Computed values

[BEEF-vdW] Sc2SbTe [P4/mmm, No. 123], (110) facet, 8.7 Å film (remark: doubtful): DOS near EF (about ±0.2 eV) = 0.504 states/eV per atom
[HSE06] Mg3PtPd2 [P4/mmm, No. 123], (101) facet, 11.5 Å film: DOS near EF (about ±0.2 eV) = 0.265 states/eV per atom
[HSEsol] PdGa3Sn [P2_1/m, No. 11], (010) facet, 5.8 Å film (remark: doubtful): DOS near EF (about ±0.2 eV) = 0.315 states/eV per atom
[HISS] CaLaPt4In2 [P-6m2], (11-20) surface, 4.6 Å film: DOS near EF (about ±0.2 eV) = 0.482 states/eV per atom
[OFR2] CrP [I4_1md, No. 109]: DOS near EF (about ±0.2 eV) = 0.924 states/eV per atom, average electron speed at the Fermi level = 2.356 10⁵ m/s
[PBEsol+SOC] TaNbMoMn [P4mm, No. 99]: DOS near EF (about ±0.2 eV) = 0.715 states/eV per atom
[MS0] Ir8Ni3 [C2/m, No. 12], (001) facet, 9.3 Å film: DOS near EF (about ±0.2 eV) = 1.565 states/eV per atom
[r2SCAN+SOC] Ru2Pt3 [R-3m, No. 166]: DOS near EF (about ±0.2 eV) = 1.014 states/eV per atom
[LDA] Ti2ZrMoC4 [R3m, No. 160], (11-20) facet, 7.8 Å film: DOS near EF (about ±0.2 eV) = 0.376 states/eV per atom
[HSE12s] Ta3Pd [Cmmm], (100) surface, 8.6 Å film: DOS near EF (about ±0.2 eV) = 0.808 states/eV per atom
[r2SCAN] ZrPtSi2 [Cmcm], (001) surface, 9.8 Å film: DOS near EF (about ±0.2 eV) = 0.412 states/eV per atom
[r2SCAN] Au2Al [Fm-3m], (110) surface, 12.7 Å film (remark: doubtful): DOS near EF (about ±0.2 eV) = 0.407 states/eV per atom
[HISS+SOC] Pd2AuCuSn4, film, in (10-10) orientation,, about 11 Å thick, with Pb for the outermost Sn: DOS near EF (about ±0.2 eV) = 0.395 states/eV per atom
[LDA] MgCdTe2 [C2/m, No. 12], (010) facet, 6.3 Å film (remark: doubtful): DOS near EF (about ±0.2 eV) = 0.304 states/eV per atom
[r2SCAN] GdMn2Si2 [I4/mmm, No. 139], (100) facet, 5.8 Å film: DOS near EF (about ±0.2 eV) = 0.605 states/eV per atom, spin polarisation of the electronic states near the Fermi level = 20.91 %, largest on-site spin moment = 7.246 μ_B
[r2SCAN] Ti4CuGa5 [P4/m, No. 83], (101) facet, 13.1 Å film: DOS near EF (about ±0.2 eV) = 0.668 states/eV per atom
[r2SCAN] VHf3NbC5, film, in (010) orientation,, about 9 Å thick (on the ordered crystal's own axes): DOS near EF (about ±0.2 eV) = 0.201 states/eV per atom
[HSE12+SOC] HfTiNbSn, film, in (110) orientation,, about 12 Å thick, with Al for the outermost Sn: DOS near EF (about ±0.2 eV) = 0.613 states/eV per atom
[r2SCAN] GdPt2In, (10-10) film, about 8 Å thick: DOS near EF (about ±0.2 eV) = 0.466 states/eV per atom, spin polarisation of the electronic states near the Fermi level = 1.64 %, largest on-site spin moment = 6.882 μ_B
[GAM] Co2PtPd [P4/nmm, No. 129], (100) facet, 6.6 Å film: DOS near EF (about ±0.2 eV) = 1.280 states/eV per atom, spin polarisation of the electronic states near the Fermi level = -75.27 %, largest on-site spin moment = 2.139 μ_B
[HSE06] Rh3Ni [Pm-3m, No. 221], (111) facet, 6.4 Å film: DOS near EF (about ±0.2 eV) = 0.606 states/eV per atom, spin polarisation of the electronic states near the Fermi level = -10.49 %, largest on-site spin moment = 1.383 μ_B
[r2SCAN] InGeTe2 [R-3m], (11-20) surface, 6.4 Å film: DOS near EF (about ±0.2 eV) = 0.321 states/eV per atom
[r2SCAN] BaYZn2Ge2, film, in (11-20) orientation,, about 8 Å thick (on the ordered crystal's own axes), with Li for the outermost Zn: DOS near EF (about ±0.2 eV) = 0.238 states/eV per atom
[AM05] Rh5Cu [C2/m, No. 12], (110) facet, 10.2 Å film: DOS near EF (about ±0.2 eV) = 1.737 states/eV per atom
[r2SCAN-L] CaAuBi [F-43m, No. 216], (110) facet, 19.4 Å film: DOS near EF (about ±0.2 eV) = 0.153 states/eV per atom
[LDA] MnCoNi2 [I4/mmm]: DOS near EF (about ±0.2 eV) = 1.560 states/eV per atom, average electron speed at the Fermi level = 1.834 10⁵ m/s, spin polarisation of the electronic states near the Fermi level = 24.17 %, largest on-site spin moment = 2.308 μ_B
[PBEsol] Zr4VCN4 [I4mm]: DOS near EF (about ±0.2 eV) = 0.524 states/eV per atom, spin polarisation of the electronic states near the Fermi level = 13.65 %, polycrystalline shear modulus in the Voigt-Reuss-Hill approximation = 158.8 GPa, Young's modulus (Voigt–Reuss–Hill average) = 393.8 GPa, elastic tensor component C11 = 448.6 GPa, elastic tensor component C12 = 196.4 GPa
[PBEsol] MnNiSn [F-43m], (110) surface, 4.1 Å film: DOS near EF (about ±0.2 eV) = 0.949 states/eV per atom, largest on-site spin moment = 3.602 μ_B
[PBEsol] V2Mo, film, in (110) orientation,, about 11 Å thick, with Si for the outermost V: DOS near EF (about ±0.2 eV) = 0.763 states/eV per atom
[HSE12s] YNi2In [P6_3/mmc, No. 194], (10-10) facet, 7.5 Å film: DOS near EF (about ±0.2 eV) = 0.565 states/eV per atom
[PBEsol] SrB2C2, (100) film, about 8 Å thick ({110} on the underlying tetragonal axes), with P for the outermost B: DOS near EF (about ±0.2 eV) = 0.195 states/eV per atom
[r2SCAN+SOC] InAu3Sn3 [R-3, No. 148], (0001) facet, 11.9 Å film: DOS near EF (about ±0.2 eV) = 0.398 states/eV per atom